transition-state theory on HSE06-D3(BJ)//r2SCAN+rVV10 predicts that tricarbonyl(trimethylenemethane)ruthenium adsorbed on a full inhibitor layer of (3-aminopropyl)triethoxysilane (bound by APTES + H* → SiC7H18NO2* + C2H6O; 0.7 per nm²) on methylated amorphous SiO2 (a model of SiOCH), with 2.8 Si-CH3 and 1.4 OH per nm² (1.45 nm² cell) (remark: not checked against measurements; one patch of a glass that a learned potential made; the slab may have a lower form; with estimated vibrations) has an activation energy of non-dissociative desorption at 250 °C (Arrhenius) of 0.62 eV, a log10 of the rate constant for non-dissociative desorption in s⁻¹ at 150 °C of 10.2, a log10 of the rate constant for non-dissociative desorption in s⁻¹ at 250 °C of 11.6 and a log10 of the rate constant for non-dissociative desorption in s⁻¹ at 350 °C of 12.6. transition-state theory on r2SCAN+rVV10 gives H2O adsorbed on a full inhibitor layer of pivalic acid (bound by tBuCOOH + OH* → C5H9O2* + H2O; 3.3 per nm²) on amorphous HfO2 with 6.7 OH per nm² (1.19 nm² cell) (remark: this method missed its lab check on layers' densities and losses; includes a rearrangement of the surface; one patch of a glass that a learned potential made) an activation energy of non-dissociative desorption at 250 °C (Arrhenius) of 0.88 eV, a log₁₀ of the Arrhenius prefactor for desorption of the intact molecule, in s⁻¹, at 250 °C of 16.7, a log10 of the rate constant for non-dissociative desorption in s⁻¹ at 150 °C of 6.3, a log10 of the rate constant for non-dissociative desorption in s⁻¹ at 250 °C of 8.3, a log10 of the rate constant for non-dissociative desorption in s⁻¹ at 350 °C of 9.6 and a log10 of the rate constant for non-dissociative desorption in s⁻¹ at 450 °C of 10.6. transition-state theory on r2SCAN+rVV10 predicts that tricarbonyl(trimethylenemethane)ruthenium adsorbed on a full inhibitor layer of pentanenitrile (bound by BuCN → C5H8N* + ½ H2; 2.8 per nm²), less one molecule per cell, on bare TiN(100) (1.78 nm² cell) (remark: not checked against measurements; with estimated vibrations) has an activation energy of non-dissociative desorption at 250 °C (Arrhenius) of 1.40 eV, a log₁₀ of the Arrhenius prefactor for desorption of the intact molecule, in s⁻¹, at 250 °C of 19.7, a log10 of the rate constant for non-dissociative desorption in s⁻¹ at 150 °C of 3.0, a log10 of the rate constant for non-dissociative desorption in s⁻¹ at 250 °C of 6.2 and a log10 of the rate constant for non-dissociative desorption in s⁻¹ at 350 °C of 8.3. transition-state theory on r2SCAN+rVV10 predicts that (1-ethyl-1,4-cyclohexadiene)(ethylbenzene)ruthenium adsorbed on a full inhibitor layer of (dimethylamino)trimethylsilane (bound by SiMe3(NMe2) → SiC5H14N* + ½ H2; 1.9 per nm²) on bare (0001) face of ruthenium (slab cell with a surface area of 1.57 nm²) (remark: not checked against measurements; with estimated vibrations) has an activation energy of non-dissociative desorption at 250 °C (Arrhenius) of 0.66 eV, a log₁₀ of the Arrhenius prefactor for desorption of the intact molecule, in s⁻¹, at 250 °C of 19.1, a log10 of the rate constant for non-dissociative desorption in s⁻¹ at 150 °C of 11.1 and a log10 of the rate constant for non-dissociative desorption in s⁻¹ at 250 °C of 12.7. transition-state theory on r2SCAN+rVV10 gives tricarbonyl(trimethylenemethane)ruthenium adsorbed on W(110), with half a layer of O in threefold hollows (2×1) (1.13 nm² cell) (remark: not checked against measurements; a bond of the adsorbed molecule is much longer than in the gas; a lower, reacted state exists) an activation energy of non-dissociative desorption at 250 °C (Arrhenius) of 1.13 eV, a log₁₀ of the Arrhenius prefactor for desorption of the intact molecule, in s⁻¹, at 250 °C of 19.5, a log10 of the rate constant for non-dissociative desorption in s⁻¹ at 150 °C of 6.1, a log10 of the rate constant for non-dissociative desorption in s⁻¹ at 250 °C of 8.7, a log10 of the rate constant for non-dissociative desorption in s⁻¹ at 350 °C of 10.4 and a log10 of the rate constant for non-dissociative desorption in s⁻¹ at 450 °C of 11.6.